First-principles data

We ran r2SCAN on orthorhombic CrLiS4Zr in #74 and found that its size of the Cr NMR quadrupolar coupling CQ is 4.51 MHz, its highest nuclear quadrupole resonance frequency of chromium is 2.46 MHz, its EFG Vzz (Zr) is -2.83 ×10²¹ V/m², its electric field gradient asymmetry η at the zirconium nucleus is 0.52, its size of the Zr NMR quadrupolar coupling CQ is 12.0 MHz and its highest nuclear quadrupole resonance frequency of zirconium is 3.44 MHz.
We ran r2SCAN on BaNiGe in P213 and found that its size of the Ni NMR quadrupolar coupling CQ is 5.47 MHz, its highest nuclear quadrupole resonance frequency of nickel is 2.74 MHz, its EFG Vzz (Ge) is 11.2 ×10²¹ V/m², its electric field gradient asymmetry η at the germanium nucleus is 0.00, its size of the Ge NMR quadrupolar coupling CQ is 53.1 MHz and its highest nuclear quadrupole resonance frequency of germanium is 8.85 MHz.
When orthorhombic F6Mn2Zn in #58 is calculated with r2SCAN+U, the size of the Mn NMR quadrupolar coupling CQ is 12.1 MHz and the highest nuclear quadrupole resonance frequency of manganese is 3.32 MHz.
When NiGe in P63/mmc is calculated with r2SCAN, the size of the Ge NMR quadrupolar coupling CQ is 24.3 MHz and the highest nuclear quadrupole resonance frequency of germanium is 4.05 MHz.
When K2InCl5·H2O in Pnma is calculated with r2SCAN, the size of the In NMR quadrupolar coupling CQ is 17.6 MHz, the highest nuclear quadrupole resonance frequency of indium is 2.93 MHz, the EFG Vzz (O) is -15.2 ×10²¹ V/m², the electric field gradient asymmetry η at the oxygen nucleus is 0.55, the size of the O NMR quadrupolar coupling CQ is 9.43 MHz and the highest nuclear quadrupole resonance frequency of oxygen is 2.69 MHz.
We ran r2SCAN+rVV10 on monoclinic C12H14I2N2 in #14 and found that its size of the I NMR quadrupolar coupling CQ is 49.7 MHz and its highest nuclear quadrupole resonance frequency of iodine is 14.4 MHz.
We ran r2SCAN+U on monoclinic CuO6SeZn2 in #15 and found that its size of the Zn NMR quadrupolar coupling CQ is 10.6 MHz, its highest nuclear quadrupole resonance frequency of zinc is 2.97 MHz, its EFG Vzz (Se) is 0.70 ×10²¹ V/m² and its electric field gradient asymmetry η at the selenium nucleus is 0.27.
When tetragonal CrIn2Ni9 in #123 is calculated with r2SCAN, the size of the In NMR quadrupolar coupling CQ is 4.98 MHz and the highest nuclear quadrupole resonance frequency of indium is 0.830 MHz.
When KMgCrF6 in P-31c is calculated with r2SCAN+U, the size of the Mg NMR quadrupolar coupling CQ is 2.87 MHz, the highest nuclear quadrupole resonance frequency of magnesium is 0.860 MHz, the EFG Vzz (Cr) is 0.75 ×10²¹ V/m², the electric field gradient asymmetry η at the chromium nucleus is 0.00, the size of the Cr NMR quadrupolar coupling CQ is 2.72 MHz and the highest nuclear quadrupole resonance frequency of chromium is 1.36 MHz.
When hexagonal Al5NiSc3 in #189 is calculated with r2SCAN, the size of the Ni NMR quadrupolar coupling CQ is 0.815 MHz and the highest nuclear quadrupole resonance frequency of nickel is 0.407 MHz.
When tetragonal AuHf2Mn in #123 is calculated with r2SCAN, the size of the Mn NMR quadrupolar coupling CQ is 9.31 MHz and the highest nuclear quadrupole resonance frequency of manganese is 2.79 MHz.
We ran r2SCAN on tetragonal As4MgSi2Zn in #82 and found that its size of the Zn NMR quadrupolar coupling CQ is 6.51 MHz, its highest nuclear quadrupole resonance frequency of zinc is 1.95 MHz, its EFG Vzz (As) is -17.8 ×10²¹ V/m², its electric field gradient asymmetry η at the arsenic nucleus is 0.67, its size of the As NMR quadrupolar coupling CQ is 134 MHz and its highest nuclear quadrupole resonance frequency of arsenic is 71.7 MHz.
When AlMoO(PO4)2 in P4/ncc is calculated with r2SCAN+U, the size of the Mo NMR quadrupolar coupling CQ is 11.5 MHz, the highest nuclear quadrupole resonance frequency of molybdenum is 3.46 MHz, the EFG Vzz (P) is -0.60 ×10²¹ V/m² and the electric field gradient asymmetry η at the phosphorus nucleus is 0.99.
We ran r2SCAN+rVV10 on triclinic KRbSSe2Sn in #2 and found that its size of the S NMR quadrupolar coupling CQ is 21.6 MHz and its highest nuclear quadrupole resonance frequency of sulfur is 11.2 MHz.
When tetragonal CaMnP2V in #119 is calculated with r2SCAN, the size of the V NMR quadrupolar coupling CQ is 2.04 MHz, the highest nuclear quadrupole resonance frequency of vanadium is 0.438 MHz, the EFG Vzz (Mn) is 4.67 ×10²¹ V/m², the electric field gradient asymmetry η at the manganese nucleus is 0.00, the size of the Mn NMR quadrupolar coupling CQ is 37.2 MHz and the highest nuclear quadrupole resonance frequency of manganese is 11.2 MHz.
We ran r2SCAN+rVV10 on orthorhombic I3Na2Rb in #71 and found that its size of the Na NMR quadrupolar coupling CQ is 1.24 MHz and its highest nuclear quadrupole resonance frequency of sodium is 0.644 MHz.
When orthorhombic BaCu2Si3 in #63 is calculated with r2SCAN, the size of the Cu NMR quadrupolar coupling CQ is 17.8 MHz and the highest nuclear quadrupole resonance frequency of copper is 9.62 MHz.
When orthorhombic AgGdTe3Tl in #63 is calculated with r2SCAN+rVV10, the size of the Gd NMR quadrupolar coupling CQ is 172 MHz and the highest nuclear quadrupole resonance frequency of gadolinium is 90.6 MHz.
We ran r2SCAN on rhombohedral CuMg2Zn3 in #166 and found that its size of the Cu NMR quadrupolar coupling CQ is 8.46 MHz, its highest nuclear quadrupole resonance frequency of copper is 4.23 MHz, its EFG Vzz (Zn) is -3.41 ×10²¹ V/m², its electric field gradient asymmetry η at the zinc nucleus is 0.19, its size of the Zn NMR quadrupolar coupling CQ is 10.1 MHz and its highest nuclear quadrupole resonance frequency of zinc is 2.99 MHz.
When tetragonal Ca2GaNi4Sn3 in #115 is calculated with r2SCAN, the size of the Ga NMR quadrupolar coupling CQ is 7.85 MHz and the highest nuclear quadrupole resonance frequency of gallium is 3.93 MHz.
When trigonal AlBa2Pd4Sn in #164 is calculated with r2SCAN, the size of the Al NMR quadrupolar coupling CQ is 12.3 MHz, the highest nuclear quadrupole resonance frequency of aluminum is 3.68 MHz, the EFG Vzz (Sn) is 15.5 ×10²¹ V/m² and the electric field gradient asymmetry η at the tin nucleus is 0.00.
We ran r2SCAN on Sc2HfN2 in R-3m and found that its size of the Hf NMR quadrupolar coupling CQ is 94.1 MHz, its highest nuclear quadrupole resonance frequency of hafnium is 20.2 MHz, its EFG Vzz (N) is 0.08 ×10²¹ V/m², its electric field gradient asymmetry η at the nitrogen nucleus is 0.00, its size of the N NMR quadrupolar coupling CQ is 0.038 MHz and its highest nuclear quadrupole resonance frequency of nitrogen is 0.028 MHz.
We ran r2SCAN on ScCuAs2 in P4/nmm and found that its size of the Cu NMR quadrupolar coupling CQ is 6.32 MHz and its highest nuclear quadrupole resonance frequency of copper is 3.16 MHz.
When LiSbPo2 in C2/c is calculated with r2SCAN+rVV10, the size of the Sb NMR quadrupolar coupling CQ is 130 MHz, the highest nuclear quadrupole resonance frequency of antimony is 37.8 MHz, the EFG Vzz (Po) is 94.5 ×10²¹ V/m² and the electric field gradient asymmetry η at the polonium nucleus is 0.85.